Computed values

LAK on r2SCAN geometries gives a Zn atom (bonded to 4 O; 3.88 Å from the defect) at interstitial H (charge -1; as a hydroxyl; nearest metals In at 2.5 Å, In at 2.7 Å, Zn at 2.8 Å, In at 2.8 Å and In at 3.1 Å) in low-density amorphous InGaZnO₄ (5.24 g/cm³) (remark: such values missed their lab check; a learned potential made the glass; metals trap two of the electrons, and in HSE06 such forms are almost never as stable as charge +1; includes a lasting rearrangement of the glass) a C_Q(⁶⁷Zn) of -29.2 MHz.

transition-state theory on r2SCAN+rVV10 predicts that the reaction Si-O + H2O → Si-OH + H-O of one molecule with one Si-O bond in densified a-SiO₂ (attack on the Si of an SiO4 unit at one 1.65 Å bond chosen for a low saddle point, leaving O shared by 2 Si with a bridging angle of 123°) (remark: not checked against measurements; the glass is a bond-switching model; may be several orders of magnitude too high; no tunnelling or back reaction) has a log10 of the rate constant in s⁻¹ from the pre-reaction complex at 25 °C of 6.5 and a common logarithm of the rate per bond in s⁻¹ at sorption equilibrium with 1 bar of gas at 25 °C of 4.9.